Computed values

DFT (LDA) predicts that the point defect In_Sn (site 2 of 3) in ordered Sn₀.₃Ge₀.₁Si₀.₆ (#160) (site fraction 1/12) (remark: doubtful) has a net spin magnetisation per cell of 0.473 μ_B and a largest on-site spin moment of 0.059 μ_B.